Ta(CH3CH(CH2)CH3)I4* dissociation to TaI4* and CH3CH(CH2)CH3* on Al-terminated Al3Ta(110) | rev-vdW-DF2 | Ta-C distance in the transition state (breaking bond) 3.27 Å | magnitude of the transition state's imaginary frequency (rigid slab) 46 cm-1 | net Bader charge on the adsorbate in the transition state -2.19 e | zero-point correction to the forward barrier -0.01 eV